First-principles data

HSEsol predicts that a sheet of BSe has an ionization energy of 6.33 eV. HSE03 gives a (1 1 0)-oriented surface of CoNiAs (space group F-43m, cubic) (d_slab = 5.7 Å) a computed band gap E_g of 0.00 eV.